Compound, Space group, Case, Functional, DOS within ~0.4 eV of EF [states/eV per atom]
B₆CaW₂, Immm, -, GGA-PBEsol, 0.281
O₇Sr₃Ta₂, I4/mmm, "neutral B interstitial, 24 atoms/cell", HSEsol, 0.054
indium monotelluride-II, -, "Cu on the In site, substituted fraction x = 1/16", r2SCAN+SOC, 0.395
Sc2Ga2Al, P4/mbm, -, HISS, 0.356